Computed values

Calculations on a complex of Hf-site La and Hf-site W in ZrHfO$_4$ (space group Pc, #7) (polar orthorhombic phase, Hf and Zr in alternate (001) planes, charge -1, spin 1, about C1 symmetry, nucleus: O with 2 Zr at 2.08 to 2.34 Å, 1 W at 2.12 Å, 1 Hf at 2.21 Å and 1 O at 2.39 Å, 2.12 Å from the atom with the most spin) with HSE06 hybrid DFT yield an a$_{iso}$(¹⁷O) of 1.00 MHz, a ¹⁷O anisotropic HFCC A$_{aniso}$ (A∥ = A$_{iso}$ + 2A_aniso) of 2.33 MHz, a ¹⁷O nuclear quadrupole coupling e²Qq/h of -2.85 MHz, an asymmetry parameter η of 0.55, a Voronoi spin population of the atom of 0.046 electrons and a p-orbital spin population in the atom's PAW sphere of 0.008 electrons.
With DD-PBE0 on HSE06 geometries, we obtain for Y-site vanadium in cubic Y$_2$O$_3$ (charge -1, spin 3/2, on the Y site with 6 O at a mean 2.28 Å, about S6 symmetry, nucleus: O with 3 Y at 2.22 to 2.28 Å and 1 V at 2.27 Å, 2.27 Å from the atom with the most spin, mean of 6 alike) an a$_{iso}$(¹⁷O) of 1.20 MHz, a ¹⁷O anisotropic HFCC A$_{aniso}$ (A∥ = A$_{iso}$ + 2A_aniso) of 0.67 MHz, a ¹⁷O nuclear quadrupole coupling e²Qq/h of -1.74 MHz and a Voronoi spin population of the atom of 0.033 electrons.
With PBEsol on HSE06 geometries, we obtain for a complex of Ge-site Sb and a Ge-site vacancy in tetragonal GeO$_2$ (charge -2, spin 1/2, about C1 symmetry, nucleus: O with 2 Ge at 1.77 to 1.78 Å, 2.94 Å from the atom with the most spin) an a$_{iso}$(¹⁷O) of -4.45 MHz, a ¹⁷O anisotropic HFCC A$_{aniso}$ (A∥ = A$_{iso}$ + 2A_aniso) of -8.47 MHz and a Voronoi spin population of the atom of 0.055 electrons.
Calculations on a complex of Hf-site Ti and F at an interstitial site in monoclinic HfO$_2$ (space group P2$_1$/c, #14) (charge -2, spin 1/2, about C1 symmetry, nucleus: O with 1 Ti at 1.97 Å and 2 Hf at 2.05 to 2.08 Å, 1.97 Å from the atom with the most spin) with r2SCAN on HSE06 geometries (remark: in a test radical the isotropic part was over 25% off the all-electron value) yield an a$_{iso}$(¹⁷O) of 5.09 MHz and a ¹⁷O anisotropic HFCC A$_{aniso}$ (A∥ = A$_{iso}$ + 2A_aniso) of -0.41 MHz.
With PBEsol on HSE06 geometries, we obtain for a complex of Si-site Sn and Na at an interstitial site in alpha-quartz SiO$_2$ (charge 0, spin 1/2, about C1 symmetry, nucleus: O with 2 Si at 1.61 to 1.62 Å, 3.46 Å from the atom with the most spin) an a$_{iso}$(¹⁷O) of -13.8 MHz, a ¹⁷O anisotropic HFCC A$_{aniso}$ (A∥ = A$_{iso}$ + 2A_aniso) of -1.60 MHz, a ¹⁷O nuclear quadrupole coupling e²Qq/h of -5.15 MHz and a Voronoi spin population of the atom of 0.031 electrons.
With r2SCAN on HSE06 geometries, we obtain for a complex of Ga-site Fe and H at an interstitial site in β-Ga$_2$O$_3$ (space group C2/m, #12) (charge 0, spin 2, on the Ga site with 6 O at a mean 2.00 Å, about C1 symmetry, nucleus: O with 2 Ga at 1.81 to 1.82 Å and 1 Fe at 1.99 Å, 1.99 Å from the atom with the most spin) (remark: in a test radical the isotropic part was over 25% off the all-electron value) an a$_{iso}$(¹⁷O) of -15.5 MHz and a ¹⁷O anisotropic HFCC A$_{aniso}$ (A∥ = A$_{iso}$ + 2A_aniso) of -1.10 MHz.
Calculations on a complex of Zn-site Na and an O-site vacancy in wurtzite ZnO (space group P6$_3$mc, #186) (charge 0, spin 1/2, about Cs symmetry, nucleus: O with 4 Zn at 1.93 to 2.01 Å, 3.24 Å from the atom with the most spin, mean of 2 alike) with HSE06 hybrid DFT (remark: this charge is never the stable one) yield an a$_{iso}$(¹⁷O) of -23.1 MHz, a ¹⁷O anisotropic HFCC A$_{aniso}$ (A∥ = A$_{iso}$ + 2A_aniso) of -4.60 MHz, a ¹⁷O nuclear quadrupole coupling e²Qq/h of -0.73 MHz, an asymmetry parameter η of 0.12, a Voronoi spin population of the atom of 0.030 electrons and a site-projected net spin of s character (PAW sphere) of 0.003 electrons.
With r2SCAN on HSE06 geometries, we obtain for Mg-site Ga in rock salt MgO (charge 0, spin 1/2, about Oh symmetry, nucleus: O with 6 Mg at 2.10 to 2.11 Å, 3.64 Å from the atom with the most spin, mean of 8 alike) (remark: this charge is never the stable one; in a test radical the isotropic part was over 25% off the all-electron value) an a$_{iso}$(¹⁷O) of -5.26 MHz and a ¹⁷O anisotropic HFCC A$_{aniso}$ (A∥ = A$_{iso}$ + 2A_aniso) of -0.18 MHz.
Calculations on La on Zr's site next to a vacancy of O in monoclinic ZrO2 (space group P21/c) (charge 0, spin 1/2, on the O site with 3 Zr at a mean 2.09 Å, about C1 symmetry, nucleus: O with 3 Zr at 2.09 to 2.16 Å and 1 La at 3.13 Å, 4.63 Å from the atom with the most spin) with PBEsol on HSE06 geometries yield an a$_{iso}$(¹⁷O) of -4.40 MHz, a ¹⁷O anisotropic HFCC A$_{aniso}$ (A∥ = A$_{iso}$ + 2A_aniso) of -1.68 MHz, a ¹⁷O nuclear quadrupole coupling e²Qq/h of -1.27 MHz and a Voronoi spin population of the atom of 0.034 electrons.
Calculations on a complex of Si-site Hf and O at an interstitial site in β-Si$_3$N$_4$ (space group P6$_3$/m, #176) (charge -1, spin 1/2, about C1 symmetry, nucleus: O with 1 Si at 1.79 Å, 1 Hf at 2.04 Å and 1 N at 2.06 Å, part of the defect and with the most spin) with DD-PBE0 on HSE06 geometries (remark: this charge is never the stable one) yield an a$_{iso}$(¹⁷O) of -38.5 MHz, a ¹⁷O anisotropic HFCC A$_{aniso}$ (A∥ = A$_{iso}$ + 2A_aniso) of -81.0 MHz, a ¹⁷O nuclear quadrupole coupling e²Qq/h of -6.20 MHz and a Voronoi spin population of the atom of 0.489 electrons.
Calculations on a complex of O-site C and O-site F in corundum (Al$_2$O$_3$) (charge 0, spin 1/2, about C1 symmetry, nucleus: O with 4 Al at 1.88 to 1.98 Å, 2.66 Å from the atom with the most spin) with DD-PBE0 on HSE06 geometries yield an a$_{iso}$(¹⁷O) of -35.5 MHz, a ¹⁷O anisotropic HFCC A$_{aniso}$ (A∥ = A$_{iso}$ + 2A_aniso) of -6.32 MHz, a ¹⁷O nuclear quadrupole coupling e²Qq/h of 2.55 MHz and a Voronoi spin population of the atom of 0.043 electrons.
Calculations on a complex of Si on the Hf site and an O-site vacancy in HfSiO$_4$ (space group I4$_1$/amd, #141) (charge +1, spin 1/2, about Cs symmetry, nucleus: O with 1 Si at 1.59 Å and 1 Hf at 2.00 Å, 3.51 Å from the atom with the most spin, mean of 2 alike) with r2SCAN on HSE06 geometries (remark: this charge is never the stable one; in a test radical the isotropic part was over 25% off the all-electron value) yield an a$_{iso}$(¹⁷O) of -5.50 MHz and a ¹⁷O anisotropic HFCC A$_{aniso}$ (A∥ = A$_{iso}$ + 2A_aniso) of -1.81 MHz.
With DD-PBE0 on HSE06 geometries, we obtain for a complex of La-site Ge and a La-site vacancy in A-type La$_2$O$_3$ (charge -1, spin 1/2, about C1 symmetry, nucleus: O with 1 Ge at 1.76 Å and 3 La at 2.56 to 2.95 Å, 2.66 Å from the atom with the most spin) (remark: this charge is never the stable one) an a$_{iso}$(¹⁷O) of -17.5 MHz, a ¹⁷O anisotropic HFCC A$_{aniso}$ (A∥ = A$_{iso}$ + 2A_aniso) of -14.7 MHz, a ¹⁷O nuclear quadrupole coupling e²Qq/h of -5.64 MHz and a Voronoi spin population of the atom of 0.084 electrons.